DFT results

ωB97M-V//ωB97X-D3(BJ) predicts that the gas-phase dissociation AlEtCl⁻ → AlCl⁻ + C2H5 (remark: not checked against measurements) has a dissociation energy D_0 of 2.69 eV.
ωB97M-V//ωB97X-D3(BJ) predicts that gas-phase OH elimination from Sn(OH)⁺ leaving bare Sn⁺ (remark: not checked against measurements) has a dissociation energy D_0 of 4.07 eV.
ωB97M-V//ωB97X-D3(BJ) predicts that the gas-phase dissociation CuCl(NCMe)⁺ → Cu(NCMe)⁺ + Cl (NCMe: acetonitrile) (remark: not checked against measurements; unsure, as CCSD(T) disagrees; the double hybrid and the other functionals disagree) has a dissociation energy D_0 of 1.81 eV.
ωB97M-V//ωB97X-D3(BJ) gives the gas-phase dissociation GaCl2(NMe3)⁺ → GaCl2⁺ + NMe3 (remark: not checked against measurements) a dissociation energy D_0 of 3.03 eV.